Task: estimate the r2SCAN meta-GGA result for PdGaAl$_{2}$ (P2$_{1}$/m).
Answer: elastic tensor component C$_{11}$ 90.0 GPa, elastic tensor component C$_{12}$ 79.0 GPa, elastic tensor component C$_{13}$ 92.0 GPa, elastic tensor component C$_{22}$ 162 GPa, elastic tensor component C$_{23}$ 85.3 GPa and elastic tensor component C$_{33}$ 221 GPa